Simulation summary

Task: estimate the r2SCAN result for BaPu(PO4)2 (space group C2/m).
Answer: magnetic polarization J 0.25 T

Task: estimate the r2SCAN result for monoclinic SrPuGeO5 (space group C2/c, #15).
Answer: magnetic polarization J 0.38 T

Task: estimate the r2SCAN result for monoclinic La3Co4Al2 (space group C2/m, #12).
Answer: magnetic polarization J 0.34 T and spin polarization ratio at the Fermi level -4 %

Task: estimate the r2SCAN result for cubic VCrFeGe (space group F-43m, #216).
Answer: magnetic polarization J 0.24 T and spin polarization ratio at the Fermi level -100 %

Task: estimate the r2SCAN result for tetragonal ScMnPd14 (space group P4/mmm, #123).
Answer: magnetic polarization J 0.31 T and spin polarization ratio at the Fermi level -28 %

Q: What does r2SCAN+rVV10 give for monoclinic CuSb2Xe2F16 (space group P2_1/c, #14)?
A: The magnetic polarization J is 0.034 T.

Q: What does r2SCAN give for orthorhombic V5MnRu6 (space group Cmmm, #65)?
A: The magnetic polarization J is 0.49 T and the spin polarization ratio at the Fermi level is 64 %.

Q: What does r2SCAN give for SrPdRuO6 (space group P312)?
A: The magnetic polarization J is 0.19 T and the spin polarization ratio at the Fermi level is 100 %.

Q: What does r2SCAN+rVV10 give for rhombohedral K4La3NpTe8 (space group R-3m, #166)?
A: The magnetic polarization J is 0.077 T.

Q: What does r2SCAN+U+rVV10 give for AgCrF6 (space group P-1)?
A: The magnetic polarization J is 0.12 T.

Task: estimate the r2SCAN result for hexagonal Cs2BO3 (space group P6_3/mmc, #194).
Answer: magnetic polarization J 0.086 T

Task: estimate the r2SCAN+U+rVV10 result for Rb3Tl3CuCl8 (space group C2/m).
Answer: magnetic polarization J 0.023 T

Q: What does r2SCAN+U give for tetragonal Ce4WO10 (space group I4/m, #87)?
A: The magnetic polarization J is 0.12 T.

Task: estimate the r2SCAN+rVV10 result for monoclinic Tl3CeSc2S6 (space group C2/m, #12).
Answer: magnetic polarization J 0.039 T

Task: estimate the r2SCAN result for tetragonal NaSrZn2F8 (space group I-4, #82).
Answer: magnetic polarization J 0.072 T and spin polarization ratio at the Fermi level -100 %

Task: estimate the r2SCAN+U result for trigonal BaCoV2O8 (space group P-3, #147).
Answer: magnetic polarization J 0.072 T

Task: estimate the r2SCAN result for orthorhombic GdPd (space group Cmcm, #63).
Answer: magnetic polarization J 1.89 T and spin polarization ratio at the Fermi level 2 %
As measured, GdPd (Cmcm) has a saturation magnetisation of 2.02 T (CrB type, polycrystal, 3.95 K, vibrating sample magnetometer).

Q: What does r2SCAN+U give for monoclinic Fr3NpF6 (space group C2/m, #12)?
A: The magnetic polarization J is 0.17 T.

Q: What does r2SCAN give for tetragonal CoNiPt6 (space group P4/mmm, #123)?
A: The magnetic polarization J is 0.47 T and the spin polarization ratio at the Fermi level is -24 %.

Q: What does r2SCAN give for CrCoP (space group Pnma)?
A: The magnetic polarization J is 0.48 T and the spin polarization ratio at the Fermi level is 6 %.

Q: What does r2SCAN+U give for Li2NiP4O12 (space group Cc)?
A: The magnetic polarization J is 0.096 T.

Q: What does r2SCAN give for tetragonal EuFe4Al8 (space group I4/mmm, #139)?
A: The magnetic polarization J is 0.055 T and the spin polarization ratio at the Fermi level is -52 %.

Q: What does r2SCAN give for rhombohedral Ti2Rh3Sn2 (space group R3m, #160)?
A: The magnetic polarization J is 0.097 T and the spin polarization ratio at the Fermi level is 99 %.

Task: estimate the r2SCAN result for monoclinic Mn5Pd6Ge (space group C2/m, #12).
Answer: magnetic polarization J 0.28 T and spin polarization ratio at the Fermi level -6 %